Computed values

Q: What does HSE06-D3(BJ)//r2SCAN+rVV10 with a ωB97M-V cluster correction give for the etch step (*O)3Si(OH) + HF(g) + HF(g) → (*O)2SiF(OH) + *OH + HF(g) (HF breaking the Si-O back bond, with a second HF as the proton's relay) on amorphous SiO2 with 1.4 free OH per nm² (at the Si that starts bonded to O at 1.62, O at 1.63, O at 1.65 and O at 1.66 Å, whose 1.66 Å bond breaks, 1.45 nm² cell) (remark: r2SCAN+rVV10 missed its lab check on barriers; a higher saddle may lie on the way; a lower adsorbed state, with the proton already passed, may exist; one patch of a glass that a learned potential made; one site of one small amorphous model; the surface is metastable, as it has a lower form)?
A: The activation barrier relative to the adsorbed reactants is 1.02 eV.